one-shot HSE06 on r2SCAN+rVV10 orbitals and geometries run on a free-standing (-101) film of 8 cation layers cut from monoclinic (P21/c) Hf0.5Zr0.5O2, Hf and Zr in alternate planes, with 3 HF taken up on each face per 35 Å² cell (remark: not checked against measurements; sensitive to the arrangement of H; the k-mesh can miss a band edge) finished: ionisation potential averaged over the two faces = 8.81 eV, EA (average of both surfaces) = 3.28 eV, calculated VBM–CBM gap (counting any surface states) = 5.5 eV
r2SCAN+rVV10 run on vacuum-separated HfO₂ (011) slab containing 16 cation layers and constructed from the monoclinic structure (space group P21/c), bare (remark: the same calculation in HSE06 missed its lab check; the k-mesh can miss a band edge) finished: E_vac − E_VBM(bulk) averaged over both surfaces = 6.36 eV
one-shot HSE06 on r2SCAN+rVV10 orbitals and geometries run on vacuum-separated ZrO₂ (111) slab containing 5 cation layers and constructed from the monoclinic structure (space group P21/c), at +1.5% biaxial strain, bare (remark: not checked against measurements; the k-mesh can miss a band edge) finished: ionisation potential averaged over the two faces = 7.79 eV, EA (average of both surfaces) = 2.38 eV, calculated VBM–CBM gap (counting any surface states) = 5.4 eV